Computed values

Crystal  Symmetry  System  Method  Remark  Result
Mg3RhCu2In3  -  (10-10) film, about 13 Å thick (on the ordered crystal's own axes), with Ga for the outermost In  AM05  doubtful  average DOS within approximately ±0.2 eV of the Fermi level 0.361 states/eV per atom
InGeGaTe3  P3m1, #156  neutral tellurium self-interstitial (Te_i), cell size N_atoms = 24  DFT-PBEsol  -  largest displacement magnitude among host-lattice atoms 0.933 Å
intermetallic CrPt2Al4  C2/m, #12  -  HSE12  -  average DOS within approximately ±0.4 eV of the Fermi level 0.141 states/eV per atom; largest on-site spin moment 3.622 μ_B
cadmium indium oxide (Cd2In2O5)  R3m, #160  neutral cadmium self-interstitial (Cd_i), cell size N_atoms = 36  DFT-HSE06  -  calculated largest energy gap near the Fermi level 1.098 eV; calculated gap between the highest occupied and lowest unoccupied levels 0.000 eV
Al3PAsSb  P1, #1  neutral phosphorus vacancy (VP) (site 1 of 2), cell size N_atoms = 48  DFT-r2SCAN  -  average outward breathing displacement of the defect's nearest neighbours 0.023 Å; largest displacement magnitude among host-lattice atoms 0.592 Å
cesium zinc arsenide (CsZnAs)  C2/m, #12  (010) facet, 8.3-Å-thick slab  DFT-HSE06  -  calculated minimum vertical band gap 1.462 eV
Al2NiIr2MnTi2  P-4m2, #115  gold incorporated on the iridium sublattice (AuIr) (site 1 of 2), 1-in-8 replacement  DFT-PBEsol  -  ΔE_sub 1.61 eV
nickel bismuthide (NiBi)  Cmcm, #63  (100) facet, 5.5-Å-thick slab  MS-PBEl  -  work function φ 4.08 eV
LaCu4AsP2  P4/nmm  -  DFT-HSE06  -  average DOS within approximately ±0.4 eV of the Fermi level 0.127 states/eV per atom
Pb3Sn2Se5S  C2/m, #12  -  DFT-r2SCAN  -  volume 29.5 A^3/atom
strontium beryllium nitride (SrBe2N2)  I4/mcm, #140  (100) facet, 8.4-Å-thick slab  DFT-PBEsol  -  CBM depth below vacuum 3.02 eV
Ti4GeN2  Cmcm  Pb substituting for Ti (14-fold site), 1 in 24  r²SCAN+SOC  doubtful: it includes the strain energy of another functional's geometry  ΔE_sub 5.22 eV
intermetallic La3Ru2Zn9  C2/m, #12  neutral oxygen interstitial defect (O_i), cell size N_atoms = 28  DFT-r2SCAN  -  largest displacement magnitude among host-lattice atoms 0.477 Å
intermetallic Ru3Pt2Ni (11-20) surface  P3m1, #156  4.1-Å-thick slab  DFT-r2SCAN  -  total magnetic moment per atom 0.57 μ_B/atom
intermetallic Mg4HfZr3Ni8  I4/mmm, #139  -  DFT-PBEsol  -  average DOS within approximately ±0.4 eV of the Fermi level 0.734 states/eV per atom; mixing enthalpy with respect to P4/mmm MgZrNi2 and P4/mmm MgHfNi2 0.334 meV/atom
barium yttrium oxide (Ba3Y4O9)  R3, #146  -  DFT-r2SCAN  -  formation energy -3.52 eV atom⁻¹
beta-magnesium silicide  -  sulfur incorporated on the silicon sublattice (SSi), 1-in-16 replacement  SCAN  doubtful: it includes the strain energy of another functional's geometry  ΔE_sub -1.02 eV
YCoSi  P4/nmm  Sc substituting for Y, 1 in 8  DFT-r2SCAN  doubtful: the cells may be in different spin or electronic states, so their differences needn't come from the stated change  average DOS within approximately ±0.4 eV of the Fermi level 0.615 states/eV per atom; total magnetization of the cell 2.05 μ_B
intermetallic V15W  Cmmm, #65  titanium incorporated on the vanadium sublattice (Ti_V) (site 4 of 7), 3.33% Ti-doped  r²SCAN+D3(BJ)-ATM+SOC  -  average DOS within approximately ±0.4 eV of the Fermi level 1.528 states/eV per atom
Y2TeS (11-20) surface  R3m, #160  4.0-Å-thick slab  r²SCAN+rVV10  -  work function φ 3.44 eV
tantalum titanium carbide (Ta3TiC4)  R-3m, #166  (11-20) facet, 6.2-Å-thick slab  r²SCAN+SOC  -  average DOS within approximately ±0.2 eV of the Fermi level 0.422 states/eV per atom
Sn2Pb3Se4Te  Cm, #8  neutral lead vacancy (VPb) (site 3 of 3), 30-atom supercell, referenced to the pure elements  PET-MAD-S 1.6 (machine-learned potential)  -  formation enthalpy 1.12 eV
Sc4InGa3N8  P3m1  neutral N vacancy (site 8 of 8), 48-atom cell, from the pure elements  PET-OMat-S (machine-learned potential)  -  formation enthalpy 2.71 eV
intermetallic MgScRhPt (110) surface  F-43m, #216  4.5-Å-thick slab  DFT-HSE06  doubtful  work function φ 4.01 eV